| formula | symmetry | theory | remark | energy of mixing from Ge3Si5 and C3Si5 in the I-42m structure [meV/atom] |
|---|---|---|---|---|
| GeC2Si5 | No. 82 | LDA | doubtful: it includes the strain energy of another functional's geometry | 36.86 |